formula & symmetry & theory & result \\
\hline
CuFe$_2$Mn$_2$ & P4/mmm, no. 123 & DFT-r2SCAN & atomic volume 13 Å³ per atom \\
RuCoSb$_4$ & C2/m, no. 12 & DFT-r2SCAN & formation enthalpy -0.2 eV/atom \\
Fe$_2$VP & I4/mmm, no. 139 & DFT-r2SCAN & formation enthalpy -0.2 eV/atom \\
BaCsTe$_2$ & C2/m, no. 12 & HSEsol & formation enthalpy -1.4 eV/atom \\